{"formula": "pair of Pt(111) electrodes separated by amorphous HfO2", "case": "Pt atom (bonded to 1 O at 2.10 Å and 8 Pt at 2.70 to 2.98 Å; in the electrode's outer plane) in a stack", "xc": "r2SCAN ΔSCF", "remark": "atoms' shifts narrowly missed their lab check; one small model of the interface; the stack has a lower, rebuilt form", "Pt 4f core-level shift relative to the mean binding energy inside the electrode [eV]": 0.19}